DFT results

We ran MACE-MPA-0 (machine-learned potential) on LaNi₄Pd [No. 65] and found that its shear modulus (Hill average) is 53.60 GPa, its Young's modulus (Hill average) is 139.4 GPa, its Poisson's ratio (Hill average) is 0.301, its longitudinal speed of sound in a polycrystal is 4.665 km/s, its transverse speed of sound in a polycrystal is 2.490 km/s and its elastic Debye temperature is 333.1 K.
We ran PET-OMAD-S (machine-learned potential) on Ca3SnSe4 [Cmmm] and found that its shear modulus (Hill average) is 30.01 GPa, its Young's modulus (Hill average) is 75.33 GPa, its Poisson's ratio (Hill average) is 0.255, its longitudinal speed of sound in a polycrystal is 4.523 km/s, its transverse speed of sound in a polycrystal is 2.593 km/s and its elastic Debye temperature is 290.2 K.